Computed values

Calculations on Br at the S position (Br(S)) (next to 3 Ta) in Ta2Sn3S2Se8 (P3m1) (1/6 substitution) with r2SCAN+D3(BJ) yield a lattice constant a of 3.681 Å, a lattice constant c of 30.99 Å, a mean distance from the doped site to its 3 nearest neighbours of 2.876 Å and a change in volume per atom of 1.132 %. Calculations on CdHg4SSe4 (I-4m2) with r²SCAN yield a lattice constant a of 4.337 Å, a lattice constant c of 30.50 Å, a density of 7.309 g/cm³, a mean distance to the nearest neighbour of 2.640 Å and a shortest distance between two atoms of 2.586 Å. With r²SCAN, we obtain for As at the Sn position (As(Sn)) (next to 2 Si and 2 Sn) in SiSn (P1) (1/16 substitution) a lattice constant a of 4.246 Å, a lattice constant b of 7.277 Å, a lattice constant c of 7.352 Å, a mean distance from the doped site to its 4 nearest neighbours of 2.544 Å and a change in volume per atom of -1.300 %. With MACE-MPA-0 (machine-learned potential), we obtain for the (100) surface of V7Sn (I4/mmm) (4.3 Å film) a surface energy of 1.96 J/m2. With r²SCAN, we obtain for Mg substituting for Zn (next to 7 Cu, 1 Pt and 6 Zn) in PtCu2Zn3 (P-3m1) (1 in 18) a substitution energy of -0.11 eV. Calculations on a neutral Pd vacancy (site 4 of 5) in ZrTi3Pd12 (P4/mmm) (32-atom cell) with GGA-PBEsol (remark: doubtful: the average over energy may be far from the value at the Fermi level itself, and can even change the other way) yield a density of states within about 0.4 eV of the Fermi level of 0.807 states/eV per atom. Calculations on the LiPF6 (0 0 1) surface (Fm-3m) (14.6 Å slab) with optB88-vdW yield a computed smallest direct gap of 7.666 eV. With HSE03, we obtain for the Zr2NbAu (1 1 0) surface (P4/mmm) (9.7 Å slab) a density of states within about 0.2 eV of the Fermi level of 0.980 states/eV per atom. With GGA-PBEsol, we obtain for a neutral Sr vacancy (site 1 of 3) in BaSr3Zr4O12 (Pm) (40-atom cell) a net spin moment of the cell of 2 μB and a largest spin moment on one atom of 0.160 μB. Calculations on the (010) surface of AgSbTe2 (C2/m) (6.5 Å film) with GAM yield a work function of 4.60 eV. Calculations on a (110) film of Co2GaAl (~8 Å thick, outermost Al replaced by Mn) with HSEsol yield a density of states within about 0.2 eV of the Fermi level of 0.344 states/eV per atom, a spin polarisation near the Fermi level of -17.18 % and a largest spin moment on one atom of 3.919 μB. Calculations on Nb8Pb (I4/mmm) with r²SCAN yield a volume of 18.8 Å³/atom. With SG4, we obtain for Hg at the Cd position (Hg(Cd)) (site 5 of 6) in Cd6SSe2Te3 (Cm) (1/18 substitution) (remark: doubtful: it includes the strain energy of another functional's geometry) a substitution energy of 0.78 eV. Calculations on Si3C2Ge (Pmn21) with r²SCAN yield a computed band gap of 0.00 eV. With DFT-LDA, we obtain for the Ba2IrO4 (1 0 0) surface (I4/mmm) (10.0 Å slab) a density of states within about 0.2 eV of the Fermi level of 0.674 states/eV per atom. Calculations on a (110) film of Ca5ZnIn4 (about 8 Å thick, with Tl for the outermost In) with HSE yield a density of states within about 0.2 eV of the Fermi level of 0.575 states/eV per atom.